First-principles data

According to transition-state theory on optB88-vdW//r²SCAN+rVV10, the reaction Si(OH)(OtBu)3 → C12H27O4Si* + H* (by O-H scission, opening one of the surface's Si-O bonds; Si(OH)(OtBu)3 = tris(tert-butoxy)(hydroxy)silane) on OH-terminated amorphous SiO2 (4.1 OH nm⁻²) (1.45 nm² surface unit cell, gas-phase pressure of 10 Pa) (remark: r2SCAN+rVV10 missed its lab check on sticking probabilities; one patch of a glass that a learned potential made; the slab has a lower form) has an activation energy for reaction out of the adsorbed state from the Arrhenius equation at 250 °C of 1.24 eV, a base-10 logarithm of the unimolecular rate constant from the adsorbed state in s⁻¹ at 250 °C of 0.6, a log10 of the back-reaction rate constant in s⁻¹ at 250 °C of 1.8 and a log10 of forward reaction events per site per second at 250 °C, disregarding the reverse reaction of 0.6.
At the transition-state theory on r²SCAN+rVV10 level, the reaction [C4H10O3Si]H* + MoO2Cl2 → [C4H10O3Si]MoO2Cl* + HCl at a full inhibitor layer of butyltrihydroxysilane (bound by Si(nBu)(OH)3 + NH2* → SiC4H11O3* + NH3; 3.4 per nm²) on amorphous Si3N4 with 4.3×10¹⁴ cm⁻² NH2 and 4.3×10¹⁴ cm⁻² NH (1.16 nm² surface unit cell, gas-phase pressure of 10 Pa) (remark: not checked against measurements; an unconfirmed saddle; its edge-sharing tetrahedra may be unusually reactive; one patch of a glass that a learned potential made; the slab has a lower form; with estimated vibrations) shows an activation energy for reaction out of the adsorbed state from the Arrhenius equation at 400 °C of 0.65 eV, a log10(ν / s⁻¹) of the reaction out of the adsorbed state at 400 °C of 13.2, a base-10 logarithm of the unimolecular rate constant from the adsorbed state in s⁻¹ at 400 °C of 8.4 and a decadic logarithm of the reaction probability per incident molecule at 400 °C of -5.2.